low-density amorphous structure of InGaZnO$_4$ at 4.75 grams per cubic centimetre, O atom (bonded to 1 In, 1 Ga and 2 Zn; 3.98 Å from the defect) at interstitial H (charge -1; as H on metal; nearest metals Ga at 1.7 Å, Zn at 1.8 Å, Ga at 3.1 Å, In at 3.4 Å and In at 3.5 Å) by r²SCAN (remark: such values missed their lab check; a learned potential made the glass; usually not the lowest form at this charge) -> ¹⁷O quadrupole coupling constant (C_Q) -4.38 MHz, asymmetry parameter η of the electric field gradient tensor 0.66